Computed values

According to PBEsol on HSE06 geometries, aluminum-site lithium next to aluminum-site zinc in aluminum nitride (charge 0, spin 3/2, about Cs symmetry, nucleus: Li with 4 N at 1.96 to 2.13 Å, part of the defect, 2.13 Å from the atom with the most spin) has a ⁷Li isotropic hyperfine coupling constant of -4.83 MHz, an anisotropic ⁷Li hyperfine constant b (A∥ = a + 2b) of -0.91 MHz, a nuclear quadrupole coupling constant of lithium-7 of 0.09 MHz and a spin density integrated over the atom's Voronoi cell of 0.088 electrons.
According to DD-PBE0 on HSE06 geometries, magnesium-site lithium next to a magnesium-site vacancy in magnesium oxide (charge 0, spin 1/2, about C2v symmetry, nucleus: Li with 6 O at 1.90 to 2.23 Å, part of the defect, 2.07 Å from the atom with the most spin) has a ⁷Li isotropic hyperfine coupling constant of -8.28 MHz, an anisotropic ⁷Li hyperfine constant b (A∥ = a + 2b) of 2.65 MHz, a nuclear quadrupole coupling constant of lithium-7 of 0.12 MHz and a spin density integrated over the atom's Voronoi cell of 0.005 electrons.